tetragonal CdSnP2(100) on a tetragonal AlGaAs2(001) [zincblende (100)] substrate, coincidence cell 4
functional: r2SCAN+rVV10 with HSE06 band edges
remark: not checked against measurements
valence offset (film less substrate): -0.17 eV
conduction offset (film less substrate): -0.72 eV

R-3m Cs2O(0001) on R-3m YOF(0001)
functional: r2SCAN+rVV10 with HSE06 band edges
valence offset (film less substrate): 5.06 eV
conduction offset (film less substrate): 0.67 eV

hexagonal InN(10-10) on a tetragonal BiOBr(001) substrate
functional: r2SCAN+rVV10 with HSE06 band edges
valence offset (film less substrate): 2.44 eV

tetragonal PbClF(001) on a rhombohedral LiCoO2(10-14) substrate
functional: r2SCAN+rVV10 with HSE06 band edges
valence offset (film less substrate): -1.83 eV

trigonal MgBe2N2(10-11) on a cubic CrN(100) substrate
functional: r2SCAN+rVV10 with HSE06 band edges
valence offset (film less substrate): -0.92 eV
conduction offset (film less substrate): 2.89 eV

cubic GaP(100) on a cubic ZnS(100) substrate, coincidence cell 2
functional: r2SCAN+rVV10
valence offset (film less substrate): 0.52 eV
expt.: the interface of ZnS with GaP: valence band offset = 0.83 eV (GaP's edge is the higher)

cubic SrZrO3(100) on a hexagonal Na3P(0001) substrate
functional: r2SCAN+rVV10 with HSE06 band edges
valence offset (film less substrate): -2.31 eV
conduction offset (film less substrate): 1.38 eV

Pbcn CaNb2O6(100) on Fdd2 Au2O3(010)
functional: r2SCAN+rVV10 with HSE06 band edges
valence offset (film less substrate): -0.45 eV
conduction offset (film less substrate): 2.34 eV

tetragonal CdSiAs2(110) on a tetragonal AgInS2(110) substrate, coincidence cell 3
functional: r2SCAN+rVV10 with dielectric-dependent hybrid r2SCAN band edges
remark: this method missed its lab check
valence offset (film less substrate): 0.72 eV
conduction offset (film less substrate): 0.50 eV

tetragonal MgSiAs2(110) on a tetragonal CdGeAs2(110) substrate
functional: HSE06
remark: this method missed its lab check
valence offset (film less substrate): -0.61 eV
conduction offset (film less substrate): 0.68 eV

cubic ZnS(110) on a rhombohedral RbLuS2(0001) substrate
functional: r2SCAN+rVV10 with HSE06 band edges
valence offset (film less substrate): -3.22 eV
conduction offset (film less substrate): -3.05 eV

cubic HoNiSb(110) on a cubic K2O(110) substrate
functional: r2SCAN+rVV10 with HSE06 band edges
remark: 4f levels left out
valence offset (film less substrate): 2.65 eV
conduction offset (film less substrate): -0.15 eV

monoclinic ZrSe3(001) on a cubic ScNiSb(110) substrate
functional: r2SCAN+rVV10 with HSE06 band edges
valence offset (film less substrate): -0.86 eV
conduction offset (film less substrate): -0.28 eV

cubic NdN(100) on a tetragonal Ba2CaWO6(001) substrate
functional: r2SCAN+rVV10 with HSE06 band edges
remark: 4f levels left out
valence offset (film less substrate): 1.59 eV
conduction offset (film less substrate): -2.16 eV

hexagonal MoS2(0001) on a trigonal La2O2Se(0001) substrate
functional: r2SCAN+rVV10 with HSE06 band edges
valence offset (film less substrate): -0.56 eV
conduction offset (film less substrate): -2.38 eV

orthorhombic CuSbS2(001) on a cubic SrZrO3(100) substrate
functional: r2SCAN+rVV10 with HSE06 band edges
valence offset (film less substrate): 1.13 eV
conduction offset (film less substrate): -2.08 eV

tetragonal ZnSnSb2(101) on an orthorhombic CaSO4(100) substrate
functional: r2SCAN+rVV10 with HSE06 band edges
valence offset (film less substrate): 4.58 eV
conduction offset (film less substrate): -3.27 eV

cubic BaTe(100) on a cubic Si(100) substrate
functional: r2SCAN+rVV10 with HSE06 band edges
valence offset (film less substrate): -0.84 eV
conduction offset (film less substrate): 0.09 eV

rhombohedral ZnSnF6(01-12) on a hexagonal MoS2(0001) substrate
functional: r2SCAN+rVV10 with HSE06 band edges
valence offset (film less substrate): -6.13 eV
conduction offset (film less substrate): -1.25 eV

cubic ZnTe(110) on a tetragonal ZnF2(110) substrate
functional: r2SCAN+rVV10 with HSE06 band edges
valence offset (film less substrate): 4.57 eV
conduction offset (film less substrate): 0.45 eV

hexagonal GaN(11-20) on an orthorhombic CaMnO3(010) substrate
functional: r2SCAN+rVV10 with HSE06 band edges
valence offset (film less substrate): 0.59 eV
conduction offset (film less substrate): 1.87 eV

tetragonal AgAlSe2(101) on a tetragonal CdGeAs2(101) substrate, coincidence cell 2
functional: r2SCAN+rVV10 with dielectric-dependent hybrid r2SCAN band edges
remark: this method missed its lab check
valence offset (film less substrate): -1.66 eV
conduction offset (film less substrate): 0.66 eV

orthorhombic GeSe(100) on a tetragonal HgCdTe2(100) [zincblende (110)] substrate
functional: r2SCAN+rVV10 with HSE06 band edges
valence offset (film less substrate): 0.28 eV
conduction offset (film less substrate): 1.18 eV

rhombohedral CdCN2(01-12) on a tetragonal Ba4Sb2O(001) substrate
functional: r2SCAN+rVV10 with HSE06 band edges
valence offset (film less substrate): -1.15 eV
conduction offset (film less substrate): 1.50 eV